With r²SCAN on HSE06 geometries, we obtain for the V_O–V_Hf pair in monoclinic hafnium oxide (charge -3, spin 1/2, on the O site with 3 Hf at a mean 2.08 Å, about C1 symmetry, nucleus: O with 4 Hf at 2.10 to 2.27 Å, 2.1 Å from the atom with the most spin) (remark: the sign means little, as η is near 1) a ¹⁷O NQCC of -0.86 MHz.

Calculations on the V_O–Si_Al pair in alpha-alumina (charge 0, spin 1/2, about C1 symmetry, nucleus: O with 4 Al at 1.83 to 2.02 Å, 4.35 Å from the atom with the most spin) with r²SCAN on HSE06 geometries (remark: this charge is never the stable one) yield a ¹⁷O NQCC of 2.25 MHz and a local spin population from Voronoi analysis of 0.057 electrons.

Calculations on the Ga_Si–B_Si pair in low quartz (silica) (charge -1, spin 1/2, about C1 symmetry, nucleus: O with 1 B at 1.44 Å and 1 Si at 1.60 Å, 2.3 Å from the atom with the most spin) with r²SCAN on HSE06 geometries yield a ¹⁷O NQCC of -5.34 MHz and a local spin population from Voronoi analysis of 0.093 electrons.

With r²SCAN on HSE06 geometries, we obtain for the point defect Re_Ga in monoclinic InGaZnO4 (IGZO) in P2/m (Ga and Zn ordered in rows, charge +3, spin 1/2, about Cs symmetry, nucleus: O with 1 Re at 1.79 Å, 1 Ga at 2.07 Å and 1 Zn at 2.22 Å, 1.79 Å from the atom with the most spin, mean of 2 alike) a ¹⁷O NQCC of 3.29 MHz and a local spin population from Voronoi analysis of 0.028 electrons.